r2SCAN shifted to the HSE06 gap predicts that monoclinic C6CrK3N6 (P21/c) has an onset of direct absorption at 1 per μm of 5.44 eV, a calculated onset above band gap of 0.81 eV, an onset of direct absorption at 10 per μm of 5.60 eV, a direct absorption at 589 nm of 0.00 per μm and an efficiency of an ideal solar cell 0.5 μm thick by direct absorption of 0.0 %.

r2SCAN shifted to the HSE06 gap gives orthorhombic B3FO7Sn3 (Pna21) an onset of direct absorption at 1 per μm of 4.20 eV, a calculated onset above band gap of 0.15 eV, an onset of direct absorption at 10 per μm of 4.47 eV, a direct absorption at 589 nm of 0.00 per μm and an efficiency of an ideal solar cell 0.5 μm thick by direct absorption of 0.0 %.

r2SCAN shifted to the HSE06 gap predicts that high-temperature LiO8Ta3 (Pmma) has an onset of direct absorption at 1 per μm of 4.57 eV, a calculated onset above band gap of 0.67 eV, an onset of direct absorption at 10 per μm of 4.82 eV, a direct absorption at 589 nm of 0.00 per μm and an efficiency of an ideal solar cell 0.5 μm thick by direct absorption of 0.0 %.

r2SCAN shifted to the HSE06 gap gives Tl2Ba(CO3)2 (R-3m) an onset of direct absorption at 1 per μm of 5.09 eV, a calculated onset above band gap of 0.52 eV, an onset of direct absorption at 10 per μm of 5.30 eV, a direct absorption at 589 nm of 0.00 per μm and an efficiency of an ideal solar cell 0.5 μm thick by direct absorption of 0.0 %.